- bixbyite indium sesquioxide, N replacing O adjacent to Ti replacing In, charge +3, spin 1/2, on the In site with 6 O at a mean 2.19 Å, about C1 symmetry, nucleus: O with 1 N at 1.34 Å and 1 Ti at 1.98 Å, 1.34 Å from the atom with the most spin: HSE06 smallest-magnitude principal value of the ¹⁷O hyperfine tensor 16.8 MHz, intermediate-magnitude principal value of the ¹⁷O hyperfine tensor 22.5 MHz, largest-magnitude principal value of the ¹⁷O hyperfine tensor -121 MHz, A_iso^core(¹⁷O) 39.7 MHz
- monoclinic gallia, Be replacing Ga adjacent to Fe replacing Ga, charge -1, spin 5/2, on the Ga site with 4 O at a mean 1.84 Å and the Ga site with 6 O at a mean 2.00 Å, about C1 symmetry, nucleus: O with 2 Ga at 1.83 Å and 1 Fe at 1.97 Å, 1.97 Å from the atom with the most spin: HSE06 smallest-magnitude principal value of the ¹⁷O hyperfine tensor -12.8 MHz, intermediate-magnitude principal value of the ¹⁷O hyperfine tensor -15.1 MHz, largest-magnitude principal value of the ¹⁷O hyperfine tensor -20.2 MHz, A_iso^core(¹⁷O) 2.44 MHz
- monoclinic zirconium oxide [#14], Hf replacing Zr adjacent to Si replacing Zr, charge -1, spin 1/2, about C1 symmetry, nucleus: O with 1 Si at 1.67 Å and 2 Zr at 2.12 to 2.20 Å, 1.67 Å from the atom with the most spin: HSE06 smallest-magnitude principal value of the ¹⁷O hyperfine tensor -41.0 MHz, intermediate-magnitude principal value of the ¹⁷O hyperfine tensor -41.9 MHz, largest-magnitude principal value of the ¹⁷O hyperfine tensor -69.9 MHz, A_iso^core(¹⁷O) 6.82 MHz
- ordered Hf0.5Zr0.5O2 [#7], Al replacing Hf adjacent to Ti replacing Hf, polar orthorhombic phase, Hf and Zr in alternate (001) planes, charge 0, spin 1/2, about C1 symmetry, nucleus: O with 1 Al at 2.02 Å, 1 Hf at 2.05 Å, 1 Zr at 2.19 Å and 1 O at 2.26 Å, 2.26 Å from the atom with the most spin: HSE06 (remark: a lower, rearranged state exists) smallest-magnitude principal value of the ¹⁷O hyperfine tensor -20.7 MHz, intermediate-magnitude principal value of the ¹⁷O hyperfine tensor -21.6 MHz, largest-magnitude principal value of the ¹⁷O hyperfine tensor -135 MHz, A_iso^core(¹⁷O) 32.3 MHz
- MgO [Fm-3m], B on Mg's site next to a vacancy of Mg, charge 0, spin 1/2, about Cs symmetry, nucleus: O with 6 Mg at 2.08 to 2.14 Å, 2.95 Å from the atom with the most spin, mean of 2 alike: HSE06 (remark: HSE06, which gave the structure, may spread the hole too far) smallest-magnitude principal value of the ¹⁷O hyperfine tensor 3.06 MHz, intermediate-magnitude principal value of the ¹⁷O hyperfine tensor 3.09 MHz, largest-magnitude principal value of the ¹⁷O hyperfine tensor -13.4 MHz, A_iso^core(¹⁷O) 4.43 MHz
- monoclinic hafnium dioxide, Nb replacing Hf adjacent to Si replacing Hf, charge -1, spin 1, about C1 symmetry, nucleus: O with 2 Hf at 2.01 to 2.07 Å and 1 Nb at 2.15 Å, 2.15 Å from the atom with the most spin: HSE06 smallest-magnitude principal value of the ¹⁷O hyperfine tensor -1.49 MHz, intermediate-magnitude principal value of the ¹⁷O hyperfine tensor 2.84 MHz, largest-magnitude principal value of the ¹⁷O hyperfine tensor 5.54 MHz, A_iso^core(¹⁷O) 1.39 MHz
- alpha-quartz silicon(IV) oxide [#154], S replacing O adjacent to H at an interstitial site, charge 0, spin 1/2, about C1 symmetry, nucleus: O with 2 Si at 1.61 Å, 2.45 Å from the atom with the most spin: HSE06 (remark: this charge is never the stable one) smallest-magnitude principal value of the ¹⁷O hyperfine tensor -2.81 MHz, intermediate-magnitude principal value of the ¹⁷O hyperfine tensor -2.91 MHz, largest-magnitude principal value of the ¹⁷O hyperfine tensor -9.88 MHz, A_iso^core(¹⁷O) 1.54 MHz
- cubic yttrium(III) oxide [#206], H at an interstitial site adjacent to H at an interstitial site, charge +1, spin 1/2, about C1 symmetry, nucleus: O with 4 Y at 2.26 to 2.32 Å and 1 H at 2.43 Å, 2.43 Å from the atom with the most spin: HSE06 (remark: this charge is never the stable one) smallest-magnitude principal value of the ¹⁷O hyperfine tensor -6.08 MHz, intermediate-magnitude principal value of the ¹⁷O hyperfine tensor -6.20 MHz, largest-magnitude principal value of the ¹⁷O hyperfine tensor -41.1 MHz, A_iso^core(¹⁷O) 9.81 MHz
- rutile tin(IV) oxide [#136], Ca replacing Sn, charge 0, spin 1, about C2v symmetry, nucleus: O with 2 Sn at 2.13 to 2.14 Å and 1 Ca at 2.38 Å, with the most spin, mean of 2 alike: HSE06 smallest-magnitude principal value of the ¹⁷O hyperfine tensor 40.2 MHz, intermediate-magnitude principal value of the ¹⁷O hyperfine tensor 42.0 MHz, largest-magnitude principal value of the ¹⁷O hyperfine tensor -157 MHz, A_iso^core(¹⁷O) 56.3 MHz
- θ-Al2O3 [C2/m], Ga on Al's site next to interstitial H, charge 0, spin 1/2, on the Al site with 4 O at a mean 1.77 Å, about C1 symmetry, nucleus: O with 1 Ga at 1.83 Å and 2 Al at 1.83 to 1.86 Å, 2.24 Å from the atom with the most spin: HSE06 (remark: this charge is never the stable one) smallest-magnitude principal value of the ¹⁷O hyperfine tensor -41.2 MHz, intermediate-magnitude principal value of the ¹⁷O hyperfine tensor -41.5 MHz, largest-magnitude principal value of the ¹⁷O hyperfine tensor -67.8 MHz, A_iso^core(¹⁷O) 6.31 MHz
- zinc monoxide, S replacing O adjacent to a Zn-site vacancy, charge -1, spin 1/2, about Cs symmetry, nucleus: O with 3 Zn at 1.90 Å, 2.99 Å from the atom with the most spin: HSE06 (remark: this charge is never the stable one) smallest-magnitude principal value of the ¹⁷O hyperfine tensor -4.00 MHz, intermediate-magnitude principal value of the ¹⁷O hyperfine tensor -4.09 MHz, largest-magnitude principal value of the ¹⁷O hyperfine tensor -53.3 MHz, A_iso^core(¹⁷O) 14.2 MHz
- rutile titanium(IV) oxide, Ir replacing Ti, charge +3, spin 1, about D2h symmetry, nucleus: O with 3 Ti at 1.94 to 2.00 Å, 4.56 Å from the atom with the most spin, mean of 8 alike: HSE06 (remark: the ground state is unsure) smallest-magnitude principal value of the ¹⁷O hyperfine tensor 0.16 MHz, intermediate-magnitude principal value of the ¹⁷O hyperfine tensor 0.28 MHz, largest-magnitude principal value of the ¹⁷O hyperfine tensor -1.35 MHz, A_iso^core(¹⁷O) 0.38 MHz